Crystal  Space group  System  Functional  Remark  Result
MoTiWS6  P3m1  -  DFT (LDA)  -  average DOS within approximately ±0.2 eV of the Fermi level 0.188 states/eV per atom
Au3YbB2  P6/mmm  -  DFT-PBEsol  -  atomic volume 15 Å^3/atom
LaNaK2F6  I4/m  -  DFT-HSE06  -  electron effective mass 0.57 m_0
WSI4  P-1  -  r2SCAN+rVV10  -  50th-percentile optical transition energy 2.177 eV
WZnO4  P1  -  DFT-r2SCAN  -  energy relative to the ordered P2/c structure 109.8 meV/atom
Sn2TiTe6  R-3  R-3 order with 33% unlike pairs  MS-B86bl  doubtful: it includes the strain energy of another functional's geometry  formation energy per atom -0.3 eV/atom
Nb3Al2  P4/mbm  at 20 GPa  DFT-HSE06  -  calculated E_gap 0.0 eV
SnNi4Ag  F-43m  -  DFT-PBEsol  -  mass per unit volume 9.862 g/cm3; mean nearest-neighbour distance 2.531 Å; a 6.773 Å; mean distance d_avg of the 6 nearest atoms from the Ni site 2.395 Å
Th3P4-type La3Te4  -  +2% uniaxial strain along [110]  DFT-PBEsol  -  average DOS within approximately ±0.4 eV of the Fermi level 0.739 states/eV per atom; E(ε) − E(0) 2.691 meV/atom; applied uniaxial stress (σ > 0 for tension) 1.326 GPa
TiTa2Si3C6  P3m1  +3% biaxial strain in the (11-20) plane, other dimensions held  PET-OMat-S (machine-learned potential)  -  E(ε) − E(0) 29.59 meV/atom; mean in-plane stress σ∥ (positive = tensile) 12.16 GPa
CaScIn6  P4/mmm  -  N12  -  average DOS within approximately ±0.2 eV of the Fermi level 0.538 states/eV per atom
Ag2AuPt  R-3m  -  AM05  -  average DOS within approximately ±0.2 eV of the Fermi level 0.345 states/eV per atom; mean Fermi velocity ⟨vF⟩ 9.538 10⁵ m/s
Zn3Ir4Si  I4/mmm  -  r2SCAN+SOC  -  formation energy per atom -0.4 eV/atom
HfNi4P2  P42/mnm  -  DFT-PBE  -  formation energy per atom -0.8 eV/atom
AuOF  C2/m  -  DFT-r2SCAN  -  mass per unit volume 8.367 g/cm3; mean nearest-neighbour distance 1.778 Å; unit cell dimension b 5.025 Å; lattice constant c 7.540 Å; angle β between the conventional lattice vectors a and c 101.5 °; mean distance d_avg of the 6 nearest atoms from the Au site 2.435 Å
Sn2Co4LuLa3  Amm2  at 4.5 GPa  DFT-PBEsol  -  atomic volume 19 Å^3/atom